Calculated properties

The band of the scissor of BH2 bonded to two Ge (one mode per cell) at the reacting site after the step BH3(g) → BH2* + H* (at the two atoms of one dimer (bare Ge and bare Ge)) on bare Si(001) slab with the (2×1) reconstruction (simulation cell of 2.4 nm²) was studied in PBEsol (remark: not checked against measurements; the product may have lower forms), where its infrared intensity per cell for polarization perpendicular to the surface equals 6.3 km/mol.